[SevenNet-l3i5 (machine-learned potential)] O6Si2Sn (C2, no. 5): volume = 15 Å³/atom
[DFT (PBE)] Nb2V2WMo (C2/m): lowest optical phonon at the zone centre (negative if imaginary) = 144.9 cm⁻¹
[DFT (PBE)] Al2Ru2TiW (Imm2, no. 44): density of states within about 0.2 eV of the Fermi level = 1.226 states/eV per atom
[r2SCAN+rVV10] HfS2Se2Zr (P3m1, no. 156): computed smallest direct gap = 1.490 eV